Simulation summary

Formula & Space group & Case & Theory & Lattice parameter a [Å] & Length of lattice vector c [Å] & Mass density [g/cm³] & Mean NN distance [Å] & Minimum first-shell distance around Sc [Å] & Largest Sc–ligand distance in the first coordination shell [Å] \\
\hline
CoSc$_2$O & R-3m, no. 166 & uniaxial strain ε = -3% along [0001] & r²SCAN & 3.133 & 18.87 & 5.119 & 2.330 & 2.256 & 2.256 \\